Computed values

Crystal  Space group  Functional  Density [g/cm^3]  Crystal binding energy relative to isolated atoms [eV atom⁻¹]  DOS at EF [per eV per atom]
VTi4CN4  R3m  r²SCAN  5.47  6.66  0.419